orthorhombic TiGaSi in Cmcm by LDA -> mean surface energy of the equilibrium shape 1.80 J/m², share of the equilibrium shape on its main form of face 40 %, flatness of the equilibrium shape 1.093, elongation of the equilibrium shape 1.14, sphericity of the equilibrium shape 0.94, formation energy of a 5 nm particle -0.382 eV per atom
MgAl2O4 spinel in Fd-3m by LDA (remark: with most of the surface rearranged) -> mean surface energy of the equilibrium shape 1.546 J/m², flatness of the equilibrium shape 1, elongation of the equilibrium shape 1, formation energy of a 5 nm particle -3.219 eV per atom [expt.: mean surface energy = 1.8 J/m² (spinel, surface enthalpy, average over faces, derived indirectly, oxide melt solution calorimetry)]
rhombohedral NiTe in R-3m by optB86b-vdW (remark: with most of the surface rearranged) -> mean surface energy of the equilibrium shape 0.45 J/m², share of the equilibrium shape on its main form of face 45 %, flatness of the equilibrium shape 1.62, elongation of the equilibrium shape 1, formation energy of a 5 nm particle -0.079 eV per atom
trigonal Y3BiTe2 in P-3m1 by r²SCAN+rVV10 -> mean surface energy of the equilibrium shape 0.58 J/m², share of the equilibrium shape on its main form of face 100 %, flatness of the equilibrium shape 1.007, elongation of the equilibrium shape 1, sphericity of the equilibrium shape 0.81, formation energy of a 5 nm particle -1.264 eV per atom
rhombohedral Bi2SnTe4 in R-3m by r²SCAN+rVV10 -> mean surface energy of the equilibrium shape 0.27 J/m², share of the equilibrium shape on its main form of face 50 %, flatness of the equilibrium shape 2.52, elongation of the equilibrium shape 1, sphericity of the equilibrium shape 0.79, formation energy of a 5 nm particle -0.187 eV per atom
Zr3Ni4Si4 in Immm by r²SCAN -> mean surface energy of the equilibrium shape 2.094 J/m², share of the equilibrium shape on its main form of face 52 %, flatness of the equilibrium shape 1.09, elongation of the equilibrium shape 1.04, sphericity of the equilibrium shape 0.93, formation energy of a 5 nm particle -0.675 eV per atom
TiMo4 in I4/m, face: (3 1 2) by r²SCAN -> mean surface energy of the equilibrium shape 2.97 J/m², flatness of the equilibrium shape 1.01, elongation of the equilibrium shape 1, sphericity of the equilibrium shape 0.96, formation energy of a 5 nm particle 0.243 eV per atom, share of the equilibrium shape on {312} 10 %
orthorhombic MnNi2 in Immm by r²SCAN -> mean surface energy of the equilibrium shape 2.10 J/m², flatness of the equilibrium shape 1.06, elongation of the equilibrium shape 1.027, sphericity of the equilibrium shape 0.94, formation energy of a 5 nm particle 0.063 eV per atom
monoclinic Ti4NbC4 in C2/m by r²SCAN -> mean surface energy of the equilibrium shape 2.06 J/m², share of the equilibrium shape on its main form of face 65 %, flatness of the equilibrium shape 1.053, elongation of the equilibrium shape 1.04, sphericity of the equilibrium shape 0.83, formation energy of a 5 nm particle -0.708 eV per atom
Ga4GeSb2Te in I-4 by r²SCAN+rVV10 -> mean surface energy of the equilibrium shape 0.74 J/m², flatness of the equilibrium shape 1, elongation of the equilibrium shape 1.032, sphericity of the equilibrium shape 0.94, formation energy of a 5 nm particle -0.051 eV per atom
α-Zr in P63/mmc by PBEsol -> mean surface energy of the equilibrium shape 1.812 J/m², share of the equilibrium shape on its main form of face 43 %, flatness of the equilibrium shape 1, elongation of the equilibrium shape 1.05, sphericity of the equilibrium shape 0.98, formation energy of a 5 nm particle 0.312 eV per atom [expt.: mean surface energy = 1.9 J/m² (α (hcp))]
MnNi6Zn in Fm-3m by r²SCAN -> mean surface energy of the equilibrium shape 2.137 J/m², share of the equilibrium shape on its main form of face 57 %, flatness of the equilibrium shape 1, elongation of the equilibrium shape 1, sphericity of the equilibrium shape 0.95, formation energy of a 5 nm particle 0.048 eV per atom
trigonal Sc3Ir2Cu in P-3m1 by r²SCAN -> mean surface energy of the equilibrium shape 1.71 J/m², flatness of the equilibrium shape 1.024, elongation of the equilibrium shape 1, sphericity of the equilibrium shape 0.96, formation energy of a 5 nm particle -0.653 eV per atom
trigonal MnCoGa in P-3m1 by r²SCAN -> mean surface energy of the equilibrium shape 1.686 J/m², flatness of the equilibrium shape 1.22, elongation of the equilibrium shape 1, sphericity of the equilibrium shape 0.94, formation energy of a 5 nm particle -0.060 eV per atom
Lu in P63/mmc by r²SCAN+rVV10 -> mean surface energy of the equilibrium shape 1.373 J/m², share of the equilibrium shape on its main form of face 37 %, flatness of the equilibrium shape 1, elongation of the equilibrium shape 1.03, sphericity of the equilibrium shape 0.97, formation energy of a 5 nm particle 0.307 eV per atom
trigonal TaMn3 in P3m1 by PBEsol -> mean surface energy of the equilibrium shape 3.373 J/m², flatness of the equilibrium shape 1, elongation of the equilibrium shape 1.01, sphericity of the equilibrium shape 0.98, formation energy of a 5 nm particle 0.170 eV per atom